Calculated properties

crystal & system & theory & remark & reaction barrier with respect to the adsorbed initial state [eV] & relative energy of the TS (separated reactants = 0) [eV] & activation barrier for the reverse reaction, starting from the adsorbed products [eV] \\
\hline
α-cristobalite SiO₂(101) surface with 4.9 single silanol groups/nm² & reaction O-SiH2(SiH3)* + H2O → O-SiH2(OH)* + SiH4 (co-reactant's ligand exchange; following O-H* + Si3H8 → O-SiH2(SiH3)* + SiH4; the grafted Si is bonded to one O of the surface), 1.63 nm² cell & HSE06-D3(BJ)//r²SCAN+rVV10 with a CCSD(T) cluster correction & r2SCAN+rVV10 missed its lab check on barriers & 1.73 & 1.02 & 2.77 \\